DFT results

[r2SCAN meta-GGA] cubic iron gold nitride (Fe3AuN) (#221): Fe-site μ_spin magnitude (incl. SOC) = 2.58 μ_B, spin contribution to the total magnetic moment with SOC = 8.17 μB per formula unit
[r2SCAN meta-GGA] rhombohedral thallium osmium fluoride (TlOsF6) (#166): energy separation to the next valence band of the same spin = 0.00 eV
[r2SCAN+rVV10 shifted to the HSE06 gap] trigonal rubidium silver gallium chloride (RbAgGa2Cl8) (#147): direct absorption onset at α = 1 μm⁻¹ = 5.24 eV, calculated onset–gap separation (E_onset − E_gap) = 0.63 eV, direct absorption onset at α = 10 μm⁻¹ = 5.69 eV, absorption coefficient at 589 nm from direct transitions = 0.00 per μm, maximum theoretical PV efficiency for a 0.5-micrometer-thick absorber (direct absorption only) = 0.0 %
[r2SCAN meta-GGA] Ni7Ga3 (C2/m): modulus of rigidity = 78.7 GPa, E-modulus = 208 GPa, Poisson ratio (ν) = 0.32, crystal density = 9.16 g cm⁻³, bulk modulus = 196 GPa, universal anisotropy index (5G_V/GR + KV/KR − 6) = 1.4
[r2SCAN meta-GGA] hexagonal Ta4GaC2P (#187): shortest Ta–C bond length = 2.18 Å, shortest Ta–P bond length = 2.54 Å, shortest Ta–Ga bond length = 2.80 Å
[r2SCAN meta-GGA] monoclinic Sm(CN2)Cl (#11): density of states effective mass for electrons = 1.5 m_e, Nc at room temperature = 4.6e+19 per cm³, gap to the next-higher conduction band = 0.69 eV, hole eff. mass = 3.0 m_e, hole DOS effective mass = 6.0 m_e, effective density of states for holes at room temperature = 3.7e+20 per cm³
[r2SCAN meta-GGA] monoclinic lanthanum iridium oxide (La5Ir2O12) (#12): Ir-site μ_spin magnitude (incl. SOC) = 0.50 μ_B
[r2SCAN meta-GGA] monoclinic cobalt distannide (#12): reflectance at a wavelength of 450 nm = 51 %, reflectance at a wavelength of 550 nm = 52 %, reflectance at a wavelength of 633 nm = 51 %, reflectance at a wavelength of 650 nm = 51 %
[r2SCAN meta-GGA] monoclinic CoIr6Pt intermetallic (#12): E_f = 0.0 eV per atom
[r2SCAN+rVV10] Ge(BF4)2 (C2/m): calculated rate of change of the minimum vertical gap with the natural logarithm of volume = -2.80 eV, bulk modulus = 31.7 GPa
[r2SCAN+rVV10] rhombohedral Ba3InCmS6 (#167): in-plane (ab) hole effective mass = 3.1 m_e, hole mass parallel to the c-axis = 1.9 m_e
[r2SCAN meta-GGA] orthorhombic SrIrAl3 intermetallic (#74): principal EFG component Vzz at the Sr site = 2.67 ×10²¹ V/m², asymmetry parameter η of the Sr EFG tensor = 0.11, Sr quadrupolar coupling constant CQ (absolute value) = 19.7 MHz, highest ν_NQR(Sr) = 3.28 MHz
[r2SCAN meta-GGA] hexagonal Ba5Er2Al2ZrO13 (#194): shortest Al–O bond length = 1.72 Å, shortest Zr–O bond length = 2.09 Å, shortest Er–O bond length = 2.21 Å, shortest Ba–O bond length = 2.74 Å
[r2SCAN meta-GGA] orthorhombic perovskite strontium plumbate: principal EFG component Vzz at the Sr site = -5.45 ×10²¹ V/m², asymmetry parameter η of the Sr EFG tensor = 0.01, Sr quadrupolar coupling constant CQ (absolute value) = 40.2 MHz, highest ν_NQR(Sr) = 6.70 MHz, principal EFG component Vzz at the Pb site = -3.32 ×10²¹ V/m², asymmetry parameter η of the Pb EFG tensor = 0.95
[r2SCAN meta-GGA] tetragonal radium magnesium fluoride (Ra2MgF6) (#139): average Bader volume of Ra = 26.0 Å³, average Bader volume of Mg = 4.5 Å³, average Bader volume of F = 14.2 Å³
[r2SCAN meta-GGA] orthorhombic uranium cobalt silicide (U3Co2Si7) (#65): largest sphere-integrated spin magnetisation = 2.16 μ_B
[r2SCAN+rVV10] trigonal Cs2LaTa6O3Br15 (#163): La quadrupolar coupling constant CQ (absolute value) = 51.8 MHz, highest ν_NQR(La) = 11.1 MHz, principal EFG component Vzz at the Ta site = 30.4 ×10²¹ V/m², asymmetry parameter η of the Ta EFG tensor = 0.47, Ta quadrupolar coupling constant CQ (absolute value) = 2330 MHz, highest ν_NQR(Ta) = 488 MHz
[HSE06 hybrid DFT] SrRuOsP2 (I-4m2): calculated Eg^SOC = 0.00 eV
[r2SCAN+U+rVV10] tetragonal cesium strontium chromium chloride (Cs2SrCrCl6) (#139): me* in the ab plane = 1.3 m_e
[r2SCAN meta-GGA] tetragonal CaSc2Pd2 intermetallic (#127): Ca 3d PDOS at EF (states/eV/Ca atom) = 0.48, Sc 3d PDOS at EF (states/eV/Sc atom) = 1.01, Pd 4d PDOS at EF (states/eV/Pd atom) = 0.12
[r2SCAN+rVV10] monoclinic thallium silver mercury bromide (TlAgHgBr4) (#11): average Bader volume of Tl = 31.1 Å³, average Bader volume of Ag = 21.6 Å³, average Bader volume of Hg = 22.7 Å³, average Bader volume of Br = 32.7 Å³
[r2SCAN meta-GGA] monoclinic AgAsO3 (#15): average partial charge on silver by Bader partitioning = 0.76 e, average partial charge on arsenic by Bader partitioning = 2.76 e, average partial charge on oxygen by Bader partitioning = -1.17 e
[r2SCAN meta-GGA] orthorhombic molybdenum cobalt silicide (Mo12CoSi3) (#47): number of electrons in occupied 4d states per Mo atom = 5.3, barycentre of the filled part of the Mo 4d band referenced to the Fermi energy = -3.00 eV, number of electrons in occupied 3d states per Co atom = 7.6, barycentre of the filled part of the Co 3d band referenced to the Fermi energy = -2.55 eV, number of electrons in occupied 3p states per Si atom = 2.8, barycentre of the filled part of the Si 3p band referenced to the Fermi energy = -4.35 eV
[r2SCAN meta-GGA] Ba2AgTeO6 (I4/m): average electron effective mass = 3.30 m_e
[HSE06 hybrid DFT] monoclinic TiGeO4 (#14): calculated Eg = 3.2 eV
[r2SCAN meta-GGA] tetragonal Fe2Zn5 intermetallic (#127): average Bader volume of Fe = 12.7 Å³, average Bader volume of Zn = 14.3 Å³
[r2SCAN meta-GGA] tetragonal CuAmOS (#129): resistivity–mean free path product along the worst axis = 115 ×10⁻¹⁶ Ω m², degree of transport spin polarisation = 100 %
[r2SCAN meta-GGA] trigonal Ti3Ir2Zn intermetallic (#164): imaginary part of the interband dielectric function at 3 eV = 18, imaginary part of the interband dielectric function at 5 eV = 12
[r2SCAN meta-GGA] hexagonal Hf2CAs (#194): resistivity–mean free path product along the worst axis = 39.8 ×10⁻¹⁶ Ω m²
[r2SCAN meta-GGA] tetragonal titanium palladium antimonide (TiPd9Sb2) (#123): Ti 3d PDOS at EF (states/eV/Ti atom) = 0.99, Pd 4d PDOS at EF (states/eV/Pd atom) = 0.40, Sb 5s PDOS at EF (states/eV/Sb atom) = 0.036, Sb 5p PDOS at EF (states/eV/Sb atom) = 0.97
[r2SCAN meta-GGA] tetragonal Hf3SiO8 (#121): average Bader volume of Hf = 9.8 Å³, average Bader volume of Si = 2.8 Å³, average Bader volume of O = 11.8 Å³
[r2SCAN meta-GGA] MgZrAg (P4/nmm) (remark: metallic, and in good metals electrons carry most of the heat): electronic heat conductivity λe at room temperature by the Wiedemann–Franz–Lorenz law = 71 W/(m K), B/G ratio = 1.75, vl = 4.63 km/s, transverse elastic wave velocity vt = 2.64 km/s, average sound velocity = 2.93 km/s, T_Debye = 319 K, minimum lattice contribution to the thermal conductivity = 0.74 W/(m K)